Relaxed structures from a DFT study of Se on As's site at the Ga core of the 30° Shockley partial in GaAs (F-43m)

They can include metastable forms and reference structures, such as a clean host or a free molecule. Learned potentials proposed many of the starting structures, and made any amorphous part.

The defect in the dipole's cell (As287Ga288Se, charge +1), relaxed in r2SCAN:
576
Lattice="21.4436 -19.6645 0.9696 20.3312 19.6645 -0.8532 0 0 16.0337" pbc="T T T"
As 12.494 9.406 -0.361
Ga 28.718 10.227 -0.285
As 17.195 6.133 -0.184
As 24.146 6.123 -0.152
Ga 19.514 6.942 -0.152
Ga 26.447 6.943 -0.201
As 19.488 9.394 -0.164
As 26.423 9.391 -0.209
Ga 14.829 10.214 -0.234
Ga 21.803 10.208 -0.158
As 14.855 12.675 -0.207
Ga 24.113 13.478 -0.15
Ga 17.261 3.682 -0.119
Ga 24.213 3.672 -0.098
As 21.804 12.662 -0.122
Ga 17.187 13.485 -0.133
As 24.137 15.932 -0.075
Ga 22.025 0.399 0.045
As 17.251 15.942 -0.046
Ga 19.582 16.777 -0.02
As 12.97 -0.457 0.141
Ga 15.215 0.414 0.052
Ga 26.862 -2.863 0.238
Ga 12.989 -2.917 0.287
As 29.295 -6.938 0.402
As 31.645 -3.589 0.398
Ga 10.73 -6.304 0.47
Ga 31.623 -6.073 0.495
As 10.758 -3.896 0.476
As 8.392 -7.006 0.596
Ga 6.099 -2.901 0.72
Ga 34.001 -2.817 0.863
As 6.139 -0.427 0.859
Ga 3.901 0.442 0.967
As 41.222 -0.424 1.099
Ga 38.934 0.411 1.162
As 4.219 2.884 1.203
As 34.164 -0.373 1.287
Ga 6.581 3.686 1.267
As 6.637 6.143 1.369
Ga 34.495 3.764 1.515
As 34.532 6.199 1.542
Ga 8.982 6.928 1.557
Ga 11.328 10.251 1.617
As 11.428 2.808 1.682
As 32.205 2.984 1.683
As 13.689 6.13 1.721
Ga 29.897 7.006 1.687
As 29.891 9.441 1.694
As 9.583 -0.622 1.764
Ga 13.744 3.674 1.797
As 27.617 6.138 1.791
Ga 16.017 6.945 1.805
As 16 9.402 1.784
As 22.959 9.39 1.842
Ga 18.325 10.213 1.838
Ga 25.267 10.204 1.805
As 25.262 12.654 1.835
As 18.433 2.856 1.909
As 25.377 2.854 1.909
Ga 20.744 3.671 1.92
Ga 27.668 3.684 1.861
As 20.678 6.123 1.861
Ga 22.988 6.938 1.854
As 18.339 12.669 1.874
Ga 20.659 13.487 1.893
As 23.219 -0.422 2.047
As 30.042 -0.415 1.96
Ga 25.517 0.401 2.01
As 20.709 15.943 1.977
Ga 23.025 16.774 1.958
As 16.279 -0.415 2.113
Ga 11.766 0.396 2.075
Ga 18.576 0.408 2.069
As 18.724 -16.789 2.206
Ga 21.04 -15.956 2.173
As 21.045 -3.686 2.19
Ga 16.411 -2.867 2.216
Ga 23.356 -2.872 2.192
As 21.106 -13.502 2.25
Ga 16.507 -12.661 2.314
Ga 23.428 -12.684 2.26
As 16.505 -10.214 2.335
As 23.45 -10.228 2.289
Ga 18.816 -9.402 2.29
Ga 25.776 -9.416 2.332
As 18.791 -6.951 2.273
As 25.768 -6.959 2.306
Ga 21.104 -6.138 2.257
As 14.118 -3.703 2.306
As 28.051 -3.683 2.286
Ga 30.371 -2.833 2.324
Ga 14.158 -6.156 2.352
Ga 28.093 -6.14 2.378
Ga 9.556 -3.01 2.408
Ga 32.169 0.637 2.383
As 30.449 -10.26 2.484
Ga 11.877 -9.435 2.469
As 11.863 -6.995 2.495
As 32.793 -6.936 2.535
Ga 7.232 -6.2 2.615
As 7.251 -3.757 2.67
Ga 7.493 0.414 2.746
Ga 35.135 -6.154 2.757
As 35.192 -3.696 2.844
Ga 37.547 -2.893 2.937
As 2.831 -0.425 2.975
Ga 0.548 0.42 3.036
As 37.791 -0.438 3.148
Ga 35.511 0.364 3.249
As 7.795 2.827 3.26
As 35.618 2.855 3.46
Ga 10.17 3.586 3.608
As 10.163 6.071 3.594
Ga 33.378 6.999 3.565
As 12.494 9.404 3.649
Ga 31.074 3.849 3.694
As 31.051 6.262 3.682
Ga 12.492 6.929 3.699
Ga 28.733 10.227 3.721
As 14.928 2.854 3.845
As 28.838 2.858 3.842
As 17.189 6.125 3.826
Ga 26.458 6.952 3.803
As 19.489 9.393 3.844
As 26.43 9.401 3.798
Ga 14.826 10.218 3.776
As 14.847 12.681 3.806
As 21.917 2.853 3.933
Ga 17.254 3.671 3.894
Ga 24.216 3.672 3.91
As 24.157 6.125 3.854
Ga 19.511 6.939 3.858
Ga 21.805 10.21 3.851
As 21.816 12.667 3.884
Ga 17.179 13.486 3.881
Ga 24.129 13.487 3.857
As 24.181 15.946 3.93
Ga 22.061 0.402 4.042
Ga 28.907 0.376 3.981
As 17.234 15.943 3.974
Ga 19.562 16.774 3.995
As 19.768 -0.418 4.063
As 26.624 -0.426 4.057
Ga 15.058 0.41 4.087
As 22.18 -16.783 4.171
Ga 17.58 -15.96 4.231
Ga 24.511 -15.952 4.183
As 17.579 -3.689 4.217
As 24.53 -3.694 4.22
Ga 19.881 -2.869 4.185
As 12.733 -0.435 4.198
As 17.642 -13.502 4.299
As 24.584 -13.498 4.268
Ga 19.954 -12.68 4.263
Ga 26.917 -12.686 4.332
As 19.967 -10.225 4.291
Ga 22.285 -9.41 4.289
As 15.33 -6.961 4.34
As 22.267 -6.956 4.271
Ga 17.634 -6.139 4.279
Ga 24.587 -6.147 4.295
Ga 12.942 -2.884 4.299
Ga 26.847 -2.871 4.254
As 13.051 -10.234 4.439
As 26.951 -10.225 4.351
Ga 15.352 -9.407 4.351
As 29.298 -6.936 4.409
As 31.659 -3.587 4.4
Ga 29.285 -9.41 4.46
Ga 10.671 -6.14 4.487
Ga 31.628 -6.072 4.501
As 10.638 -3.661 4.5
As 8.384 -6.992 4.604
Ga 6.169 -2.903 4.723
As 6.415 -0.439 4.817
Ga 34.039 -2.85 4.853
Ga 4.089 0.416 4.938
Ga 32.255 0.647 4.867
As 41.153 -0.425 5.129
Ga 38.867 0.415 5.203
As 4.246 2.873 5.201
As 34.377 -0.434 5.276
Ga 6.596 3.676 5.26
As 6.646 6.137 5.365
Ga 34.511 3.76 5.481
As 34.538 6.197 5.542
As 32.23 2.974 5.635
Ga 8.987 6.928 5.558
Ga 11.328 10.252 5.625
As 11.385 2.785 5.714
As 13.677 6.113 5.734
Ga 29.897 7.009 5.71
As 29.89 9.444 5.714
Ga 13.723 3.65 5.815
Ga 27.664 3.686 5.827
As 27.615 6.14 5.799
Ga 16.009 6.935 5.813
As 15.997 9.394 5.79
Ga 18.324 10.207 5.845
Ga 25.267 10.198 5.815
As 25.257 12.647 5.85
As 30.241 -0.355 5.946
As 18.44 2.857 5.916
As 25.374 2.854 5.919
Ga 20.75 3.671 5.927
As 20.681 6.123 5.868
Ga 22.991 6.936 5.858
As 22.959 9.387 5.85
As 18.342 12.663 5.878
Ga 20.662 13.486 5.896
Ga 18.595 0.408 6.041
Ga 25.479 0.4 6.046
As 20.717 15.942 5.974
Ga 23.033 16.78 5.951
As 16.304 -0.42 6.06
As 23.192 -0.425 6.075
As 18.716 -16.786 6.22
Ga 21.033 -15.954 6.187
As 21.041 -3.687 6.205
Ga 16.413 -2.872 6.21
Ga 23.351 -2.875 6.204
As 21.103 -13.499 6.26
Ga 16.508 -12.66 6.317
Ga 23.424 -12.676 6.271
As 16.507 -10.213 6.347
As 23.452 -10.221 6.297
Ga 18.816 -9.401 6.301
Ga 25.778 -9.408 6.343
As 18.789 -6.951 6.287
As 25.776 -6.95 6.314
Ga 14.163 -6.159 6.345
Ga 21.102 -6.139 6.269
As 14.121 -3.708 6.284
As 28.074 -3.663 6.288
Ga 30.398 -2.791 6.317
Ga 11.626 0.384 6.272
Ga 11.876 -9.438 6.441
As 11.866 -7 6.436
Ga 28.104 -6.126 6.384
As 30.451 -10.261 6.49
As 32.79 -6.935 6.545
Ga 7.227 -6.215 6.635
Ga 9.523 -3.009 6.625
As 7.226 -3.775 6.716
Ga 35.13 -6.152 6.776
As 35.175 -3.691 6.877
As 2.87 -0.417 6.915
Ga 7.35 0.434 6.947
Ga 37.527 -2.881 6.958
Ga 0.581 0.421 6.992
As 37.707 -0.42 7.202
As 9.516 -0.615 7.255
Ga 35.415 0.443 7.329
As 7.757 2.853 7.288
As 35.603 2.902 7.474
Ga 10.148 3.603 7.631
As 10.154 6.082 7.605
Ga 33.372 7.003 7.56
Ga 31.074 3.738 7.66
As 31.071 6.186 7.677
Ga 12.488 6.932 7.708
As 12.494 9.406 7.656
Ga 28.721 10.223 7.731
As 28.811 2.883 7.837
As 17.195 6.133 7.833
Ga 26.453 6.938 7.811
As 26.425 9.388 7.808
Ga 14.829 10.214 7.783
As 14.855 12.675 7.811
Ga 28.993 0.438 7.905
As 14.949 2.852 7.851
As 21.916 2.851 7.946
Ga 17.261 3.682 7.898
Ga 24.219 3.671 7.919
As 24.15 6.122 7.865
Ga 19.515 6.942 7.865
As 19.488 9.394 7.853
Ga 21.803 10.208 7.859
As 21.805 12.662 7.894
Ga 17.187 13.485 7.884
Ga 24.113 13.478 7.866
As 24.137 15.931 7.941
As 26.698 -0.413 8.031
As 17.252 15.942 7.969
Ga 19.583 16.777 7.997
As 19.725 -0.416 8.082
Ga 15.216 0.414 8.069
Ga 22.025 0.399 8.062
As 22.191 -16.783 8.172
Ga 17.583 -15.954 8.244
Ga 24.521 -15.955 8.182
As 17.563 -3.684 8.228
As 24.541 -3.686 8.226
Ga 19.868 -2.867 8.194
As 12.97 -0.457 8.158
As 17.642 -13.498 8.307
As 24.588 -13.5 8.268
Ga 19.955 -12.678 8.273
Ga 26.923 -12.696 8.333
As 19.971 -10.224 8.3
Ga 22.288 -9.408 8.299
As 22.274 -6.953 8.279
Ga 17.622 -6.137 8.289
Ga 24.594 -6.141 8.302
Ga 12.989 -2.917 8.304
Ga 26.86 -2.862 8.252
As 13.03 -10.215 8.445
As 26.952 -10.232 8.357
Ga 15.341 -9.406 8.358
As 15.314 -6.956 8.351
As 29.294 -6.939 8.418
As 31.641 -3.59 8.409
Ga 29.284 -9.414 8.467
Ga 10.73 -6.304 8.486
Ga 31.623 -6.075 8.511
As 10.758 -3.896 8.493
As 8.393 -7.009 8.614
Ga 6.1 -2.901 8.737
Ga 33.995 -2.82 8.875
As 6.139 -0.428 8.876
Ga 3.902 0.442 8.984
As 41.224 -0.424 9.116
Ga 38.936 0.412 9.175
As 4.219 2.884 9.22
As 34.169 -0.372 9.296
Ga 6.581 3.686 9.284
As 6.637 6.144 9.386
Ga 34.504 3.764 9.508
As 34.533 6.199 9.544
Ga 8.982 6.928 9.574
Ga 11.328 10.251 9.634
As 11.427 2.808 9.699
As 32.204 2.998 9.675
As 13.689 6.13 9.737
Ga 29.905 6.996 9.686
As 29.893 9.434 9.714
As 9.583 -0.622 9.781
Ga 13.743 3.674 9.814
As 27.621 6.136 9.809
Ga 16.017 6.945 9.821
As 16 9.401 9.801
Ga 25.267 10.204 9.82
As 18.433 2.856 9.926
As 25.385 2.854 9.929
Ga 20.745 3.671 9.936
Ga 27.677 3.683 9.861
As 20.678 6.123 9.878
Ga 22.988 6.938 9.868
As 22.96 9.39 9.859
Ga 18.325 10.212 9.854
As 18.34 12.669 9.891
As 25.262 12.654 9.852
Ga 20.659 13.487 9.91
As 30.038 -0.416 9.966
Ga 25.519 0.401 10.023
As 20.709 15.943 9.993
Ga 23.025 16.774 9.975
As 16.279 -0.415 10.13
As 23.22 -0.421 10.064
Ga 11.766 0.395 10.092
Ga 18.576 0.408 10.086
As 18.728 -16.789 10.224
Ga 21.044 -15.955 10.193
As 21.045 -3.685 10.207
Ga 16.411 -2.867 10.233
Ga 23.357 -2.872 10.208
As 21.108 -13.501 10.267
Ga 16.508 -12.661 10.324
Ga 23.429 -12.683 10.278
As 16.506 -10.214 10.35
As 23.451 -10.227 10.306
Ga 18.816 -9.401 10.306
Ga 25.776 -9.415 10.349
As 18.792 -6.951 10.29
As 25.768 -6.958 10.323
Ga 21.104 -6.137 10.274
As 14.118 -3.704 10.323
As 28.051 -3.681 10.301
Ga 30.373 -2.833 10.336
Ga 32.164 0.657 10.335
Ga 14.158 -6.156 10.368
Ga 28.094 -6.139 10.394
Ga 9.557 -3.01 10.425
As 30.449 -10.26 10.5
Ga 11.877 -9.437 10.481
As 11.863 -6.997 10.512
As 32.794 -6.936 10.551
Ga 7.233 -6.2 10.631
As 7.251 -3.757 10.686
Ga 35.135 -6.153 10.773
Ga 7.494 0.414 10.763
As 35.191 -3.692 10.858
Ga 37.549 -2.895 10.953
As 2.832 -0.425 10.993
Ga 0.549 0.42 11.053
As 37.794 -0.439 11.163
Ga 35.513 0.352 11.26
As 7.796 2.827 11.276
As 35.617 2.847 11.46
Ga 10.17 3.585 11.625
Ga 31.033 3.866 11.626
As 10.164 6.071 11.611
Ga 33.388 7 11.563
As 31.058 6.27 11.707
Ga 12.493 6.929 11.716
As 12.494 9.404 11.666
Ga 28.732 10.227 11.734
As 17.189 6.125 11.842
Ga 26.456 6.954 11.813
As 26.43 9.402 11.814
Ga 14.826 10.218 11.793
As 14.847 12.682 11.822
As 28.834 2.849 11.868
As 14.927 2.854 11.861
As 21.917 2.853 11.95
Ga 17.253 3.671 11.91
Ga 24.215 3.673 11.923
As 24.155 6.126 11.87
Ga 19.51 6.939 11.874
As 19.489 9.394 11.86
Ga 21.805 10.211 11.867
As 21.816 12.667 11.901
Ga 17.179 13.486 11.898
Ga 24.129 13.487 11.874
As 24.181 15.946 11.947
Ga 28.911 0.363 11.994
As 17.234 15.943 11.991
Ga 19.563 16.774 12.011
As 19.768 -0.418 12.08
As 26.625 -0.425 12.073
Ga 15.057 0.41 12.103
Ga 22.061 0.402 12.059
As 22.183 -16.783 12.19
Ga 17.588 -15.958 12.248
Ga 24.514 -15.952 12.201
As 17.579 -3.69 12.234
As 24.532 -3.693 12.237
Ga 19.881 -2.869 12.202
As 12.733 -0.436 12.215
As 17.642 -13.501 12.312
As 24.585 -13.497 12.285
Ga 19.956 -12.68 12.28
Ga 26.918 -12.685 12.349
As 19.967 -10.225 12.308
Ga 22.285 -9.41 12.306
As 22.268 -6.956 12.287
Ga 17.634 -6.14 12.296
Ga 24.589 -6.146 12.312
Ga 12.941 -2.884 12.316
Ga 26.849 -2.871 12.27
As 26.952 -10.224 12.368
Ga 15.354 -9.408 12.365
As 15.329 -6.962 12.357
As 29.299 -6.934 12.425
As 31.659 -3.586 12.417
As 13.051 -10.235 12.453
Ga 29.286 -9.409 12.477
Ga 10.671 -6.14 12.503
Ga 31.63 -6.074 12.518
As 10.638 -3.662 12.517
As 8.384 -6.992 12.62
Ga 6.169 -2.902 12.739
As 6.415 -0.439 12.834
Ga 32.248 0.576 12.815
Ga 34.038 -2.855 12.87
Ga 4.089 0.416 12.955
As 41.152 -0.425 13.146
Ga 38.866 0.414 13.22
As 4.248 2.873 13.219
As 34.388 -0.429 13.298
Ga 6.597 3.676 13.277
As 6.647 6.137 13.382
Ga 34.597 3.78 13.491
As 34.527 6.206 13.559
Ga 8.987 6.928 13.575
Ga 11.328 10.253 13.642
As 11.385 2.785 13.73
Se 32.224 3 13.657
Ga 29.884 7.017 13.725
As 29.888 9.448 13.73
Ga 13.723 3.649 13.831
Ga 27.655 3.697 13.844
As 13.677 6.113 13.751
As 27.607 6.146 13.816
Ga 16.009 6.935 13.83
As 15.997 9.394 13.807
Ga 25.265 10.2 13.83
As 18.439 2.857 13.932
As 25.371 2.854 13.934
Ga 20.748 3.671 13.943
As 20.68 6.123 13.884
Ga 22.989 6.937 13.874
As 22.958 9.388 13.867
Ga 18.323 10.207 13.861
As 25.256 12.648 13.866
As 18.342 12.663 13.895
Ga 20.662 13.486 13.913
As 30.242 -0.344 13.97
As 20.717 15.942 13.991
Ga 23.033 16.78 13.968
As 16.303 -0.421 14.076
As 23.193 -0.424 14.092
Ga 18.594 0.408 14.057
Ga 25.481 0.4 14.064
As 18.716 -16.787 14.237
Ga 21.036 -15.953 14.204
As 21.041 -3.688 14.221
Ga 16.412 -2.872 14.226
Ga 23.352 -2.875 14.221
As 21.104 -13.498 14.277
Ga 16.514 -12.664 14.333
Ga 23.425 -12.675 14.288
As 23.453 -10.22 14.314
Ga 18.815 -9.404 14.318
As 18.788 -6.953 14.304
As 25.779 -6.946 14.331
Ga 21.101 -6.14 14.286
As 14.12 -3.709 14.301
As 28.08 -3.656 14.306
Ga 30.409 -2.79 14.341
Ga 11.626 0.384 14.288
As 16.503 -10.217 14.364
Ga 25.78 -9.406 14.36
Ga 14.163 -6.16 14.362
Ga 28.108 -6.122 14.402
As 30.451 -10.26 14.507
Ga 11.877 -9.439 14.457
As 11.866 -7.001 14.453
As 32.79 -6.935 14.563
Ga 9.523 -3.008 14.642
Ga 7.226 -6.213 14.65
As 7.225 -3.774 14.732
Ga 35.13 -6.152 14.792
As 35.175 -3.69 14.895
As 2.87 -0.417 14.931
Ga 37.527 -2.882 14.974
Ga 0.581 0.421 15.009
Ga 7.35 0.434 14.964
As 37.705 -0.42 15.219
As 9.516 -0.615 15.272
As 7.758 2.853 15.305
Ga 35.414 0.435 15.366
As 35.591 2.896 15.506
Ga 10.148 3.603 15.648
As 10.155 6.082 15.622
Ga 33.383 7.007 15.596
As 31.071 6.215 15.692
Ga 12.489 6.932 15.725
Ga 31.022 3.79 15.798
Ga 28.996 0.432 15.945
As 14.949 2.852 15.868
As 28.791 2.877 15.852
As 26.698 -0.412 16.049
As 21.912 2.85 15.961
As 19.724 -0.416 16.098
As 22.191 -16.784 16.188
Ga 24.522 -15.955 16.199
As 17.562 -3.685 16.244
As 24.542 -3.685 16.243
Ga 19.867 -2.867 16.211
Ga 17.582 -15.953 16.259
As 17.639 -13.498 16.327
As 24.588 -13.5 16.285
Ga 19.955 -12.679 16.291
As 19.971 -10.224 16.317
Ga 22.288 -9.408 16.316
As 22.274 -6.954 16.295
Ga 17.622 -6.137 16.306
Ga 24.594 -6.141 16.319
Ga 26.923 -12.696 16.35
As 26.952 -10.232 16.374
Ga 15.342 -9.406 16.378
As 15.314 -6.957 16.368
As 13.03 -10.213 16.463
Ga 29.285 -9.414 16.484
